DFT results

PbGeTe<sub>4</sub> (#97), biaxially strained by +0.5% in the (001) plane
functional: DFT-r2SCAN
out-of-plane strain normal to (001): -0.454 %

CsCaP (P4/nmm), +0.5% biaxial strain in the (001) plane
functional: DFT-r2SCAN
out-of-plane strain normal to (001): -0.422 %

Lu<sub>2</sub>Ba<sub>2</sub>O<sub>5</sub> (#123), biaxially strained by +3% in the (001) plane
functional: DFT-r2SCAN
out-of-plane strain normal to (001): -2.357 %

CuTi<sub>2</sub>Ge (#123), biaxially strained by +0.5% in the (001) plane
functional: DFT-r2SCAN
out-of-plane strain normal to (001): -0.633 %